Simulation summary

| compound | space group | theory | result |
|---|---|---|---|
| trigonal LiMn$_{3}$Se$_{2}$S$_{4}$ | P-3m1 | r2SCAN+rVV10 | 3d-projected electron count per Mn site in the occupied bands 5.3; occupied Mn 3d band center relative to the Fermi level -3.83 eV; 4p-projected electron count per Se site in the occupied bands 4.5; occupied Se 4p band center relative to the Fermi level -3.26 eV; 3p-projected electron count per S site in the occupied bands 4.8; occupied S 3p band center relative to the Fermi level -3.68 eV |
| Fe2Pt9Ag | P4/mmm | DFT-r2SCAN | 3d-projected electron count per Fe site in the occupied bands 6.4; occupied Fe 3d band center relative to the Fermi level -4.16 eV; 5d-projected electron count per Pt site in the occupied bands 9.0; occupied Pt 5d band center relative to the Fermi level -3.47 eV; 4d-projected electron count per Ag site in the occupied bands 9.8; occupied Ag 4d band center relative to the Fermi level -4.50 eV |
| tetragonal Pd$_{14}$ZnBi | P4/mmm | DFT-r2SCAN | 6p-projected electron count per Bi site in the occupied bands 2.9; occupied Bi 6p band center relative to the Fermi level -4.77 eV |
| La2PtSi3 | Fmmm | DFT-r2SCAN | 3p-projected electron count per Si site in the occupied bands 2.9; occupied Si 3p band center relative to the Fermi level -3.26 eV |